First-principles data

GGA-PBEsol run on Ti (titanium) [P6/mmm] finished: mean density of states in a window of roughly ±0.2 eV centred on E_F = 0.956 states/eV per atom, mean magnitude of the group velocity on the Fermi surface = 2.355 10⁵ m/s, energy relative to the body-centred cubic (bcc) structure = -115.9 meV/atom